MACE-MPA-0 (machine-learned potential) run on In3Ni2 (P-3m1, No. 164), Pt_Ni defect, 1 out of 12 finished: substitution energy E_sub = -0.68 eV